Simulation summary

Interstitial H in HfNb2Tc in Immm was studied in r2SCAN meta-GGA, where its binding energy of a single interstitial H atom equals 0.33 eV, its relaxation volume of one H interstitial equals 3.4 Å³ and its net spin moment change of the simulation cell after inserting one hydrogen atom equals 0.00 μ_B.

Within r2SCAN meta-GGA, OsGe in P213 is found to have a K_0 of 196 GPa.

Within r2SCAN meta-GGA, a (221)-oriented surface of MnFeCo2 in P4/mmm is found to have a work function φ of 4.15 eV.

Within evGW0, SrIn2Te2Se2 in Cccm is found to have a calculated E_gap of 2.66 eV.

A (010)-oriented surface of ordered Mg0.5Hg0.5Se in Pmn21 was studied in r²SCAN+rVV10, where its γ_surf equals 0.32 J/m2.

Within r²SCANh, ordered In0.0625Ga1.75Al0.1875O3 in P1 is found to have a magnetization M of 0.00 μ_B/atom.

Ca4RhZr3V8O32 in I-42m was studied in r2SCAN meta-GGA (remark: the magnetic order is undecided), where its maximum atomic magnetic moment μ_max equals 2.69 μ_B, its magnetization equals 0.10 T and its E(lowest non-FM order) − E(FM) equals 1 meV per magnetic atom.

Within HSE06 hybrid DFT, Cu2ZnSiTe2S2 in C2 is found to have a valence band complexity factor N_v*K* from HSE06 of 0.9, a m_h* in the lightest direction (HSE06) of 0.49 m₀, a HSE06-calculated hole mass m_h along the highest-mass direction of 1.18 m₀, a min[E_VB1(k) − E_VB2(k)] for the top two valence bands near the VBM (HSE06) of 0.11 eV, an assured HSE06 complexity factor for holes of 0.9 and an assured HSE06 hole DOS effective mass of 0.60 m₀.